[rev-vdW-DF2] NO adlayer on Si-terminated TaSi2(10-12), A = 1.53 nm² (remark: the surface itself rearranges; at best metastable in rev-vdW-DF2; the program warned about an electronic state): Φ at 9.8 adsorbates per nm² = 6.15 eV, average Bader charge per adsorbate at a coverage of 9.8 nm⁻² = -1.66 e
[RPBE on rescaled r2SCAN geometries] PtSi (Pnma), substrate-free layer, 1.12 nm thick, parallel to the (100) plane, 16-atomic-layer slab, Si-terminated on both sides, unrelaxed spacing of 0.96 Å to the subsurface Pt layer (remark: this method missed its lab check on elements' work functions): WF = 4.84 eV
[r2SCAN+rVV10] one Pd atom on free-standing pristine graphene, where it lands, in a periodic sheet of 72 atoms: work function of the atom-bearing side = 3.92 eV
[rev-vdW-DF2] an adlayer of NiCp on Al/Ni-terminated NiAl(110), 0.94 nm² cell: Φ at 4.3 adsorbates per nm² = 4.15 eV, average Bader charge per adsorbate at a coverage of 4.3 nm⁻² = -0.62 e
[r2SCAN meta-GGA] IrAl (Pm-3m), free-standing 1.56 nm diameter [111] nanowire, 74 atoms per repeat, as Al37Ir37 (remark: this method missed its lab check on elements' work functions): WF = 5.05 eV
[rev-vdW-DF2] adlayer of CoCp on Co/Si-terminated CoSi2(110), A = 1.21 nm² (remark: lies above a mixture of thinner and denser layers in rev-vdW-DF2): Φ at 4.1 adsorbates per nm² = 4.38 eV, average Bader charge per adsorbate at a coverage of 4.1 nm⁻² = -0.62 e
[r2SCAN+rVV10] pseudomorphic Ag/Au(111), 2 ML film: workfunction = 4.49 eV, shortest distance between the first layer and substrate Au atoms = 2.88 Å, Bader atomic charge averaged over the first layer = 0.11 e, abs(μ_spin) per atom (Hirshfeld, top layer) = 0.00 μ_B, surface d-band center vs. E_F, top layer = -4.38 eV
[PBEsol on rescaled r2SCAN geometries] NbAs (I4_1md), substrate-free layer, 1.18 nm thick, parallel to the (001) plane, thickness: 8 atomic layers, termination: asymmetric (Nb on top), adsorbate: Cl (ordered, top side only), coverage: 8.3 atoms/nm² (remark: this method missed its lab check on elements' work functions): mean work function φ (upper and lower surfaces) = 5.19 eV
[r2SCAN+rVV10] single Mn atom on free-standing graphene with a six-atom vacancy (one ring removed) whose 6 edge atoms are substituted by O, adatom binding site, substrate supercell of 66 atoms: work function of the atom-bearing side = 4.02 eV
[rev-vdW-DF2] NO adlayer/HfSi(210) (Si-terminated, b < c < a), A = 1.07 nm² (remark: the surface itself rearranges): Φ at 11.2 adsorbates per nm² = 6.21 eV, average Bader charge per adsorbate at a coverage of 11.2 nm⁻² = -1.33 e
[PBEsol on rescaled r2SCAN geometries] RuSi (Pm-3m), freestanding [100]-oriented nanowire, 0.93 nm in diameter,, 16 atoms per unit cell, composition Ru8Si8 (remark: this method missed its lab check on elements' work functions): WF = 4.57 eV
[r2SCAN+rVV10] pseudomorphic Hf on TiN(111), with a full layer of O in the places of the next N, 2 monolayers (remark: an idealized termination): workfunction = 4.59 eV, shortest distance between the first layer and substrate O atoms = 2.29 Å, abs(μ_spin) per atom (Hirshfeld, top layer) = 0.58 μ_B, surface d-band center vs. E_F, top layer = 1.79 eV